Simulation summary

Task: estimate the r2SCAN+SOC result for K3In(AsO4)2 (C2/m).
Answer: valence spin splitting 0.00 meV, valence spin splitting coefficient α 0.00 eV Å, conduction spin splitting 0.00 meV and conduction spin splitting coefficient α 0.00 eV Å

Q: What does r²SCAN give for Sr2Ag4AlSn3 (P-4m2, No. 115)?
A: The states at Fermi level with spin-orbit coupling is 0.41 per eV per atom.

Q: What does r²SCAN give for Mg2SnSiN4 (I-42m, No. 121)?
A: The bulk modulus is 164 GPa.

Task: estimate the r²SCAN result for VPt4Zn3 (P4/mmm, No. 123).
Answer: resistivity times mean free path along worst axis 20.1 ×10⁻¹⁶ Ω m²

Q: What does r²SCAN give for Li2RhOsO6 (R3)?
A: The volume is 9.6 Å³/atom.

Q: What does r2SCAN+rVV10 give for sulvanite-type Cu3NbTe4?
A: The bulk modulus is 38 GPa.

Task: estimate the r²SCAN result for BaPd2AsP (I4/mmm, No. 139).
Answer: calculated band gap 0.00 eV

Q: What does r²SCAN give for LaMgAg2 (Amm2, No. 38)?
A: The width of hyperbolic range is 0.00 eV and the mean interband ε2 from 800 to 2500 nm is 38.

Task: estimate the r2SCAN+U+rVV10 result for Rb2TlCu2Cl6 (P-1, No. 2).
Answer: band centre from the Fermi level (filled shells, Cu 3d) -1.96 eV, electrons per atom (filled shells, Cl 3p) 5.6 and band centre from the Fermi level (filled shells, Cl 3p) -3.07 eV

Task: estimate the r²SCAN result for YRh5Sb2 (Immm, No. 71).
Answer: formation energy -0.50 eV/atom

Task: estimate the r²SCAN result for La2Rh12Si7 (P-6, No. 174).
Answer: nearest neighbours (Rh–Si) 2.29 Å and nearest neighbours (La–Rh) 3.10 Å

Task: estimate the r²SCAN result for SrMg2GaGe (I4mm, No. 107).
Answer: absorption of a small sphere in water (400 to 700 nm) 17 μm²/μm³ and absorption of a small sphere in water (700 to 1350 nm) 6.9 μm²/μm³

Task: estimate the r2SCAN+rVV10 shifted to the HSE06 gap result for C6H4N10S2Zn (C2/c, No. 15).
Answer: refractive index at long wavelengths 1.88, electronic permittivity 3.54, refractive index at 589 nm 1.97, birefringence at long wavelengths 0.379, birefringence at 589 nm 0.373 and onset of direct absorption at 1 per μm 2.62 eV

Task: estimate the r²SCAN result for InHfNbO6 (P-31c, No. 163).
Answer: energy above hull 101 meV/atom, cohesive energy 6.42 eV/atom, density 7.22 g/cm³ and formation energy with spin-orbit coupling -2.838 eV/atom

Q: What does r2SCAN+U give for nickel(II) hexafluorosilicate (R-3, No. 148)?
A: The hole mass (in the ab plane) is 6.8 m_e and the hole mass (along c) is 5.2 m_e.

Q: What does r2SCAN+U+rVV10 give for Na2TlCrCl8 (P2/m)?
A: The energy above hull is 39 meV/atom, the density is 3.38 g/cm³ and the formation energy with spin-orbit coupling is -1.412 eV/atom.